In₃Al₂GaP₆ (No. 12) by HSE06 (remark: doubtful: the reference from which the result counts may be unsound) → enthalpy of mixing ΔH_mix from the R3̄m end members InAlP₂ and InGaP₂ 1.499 meV/atom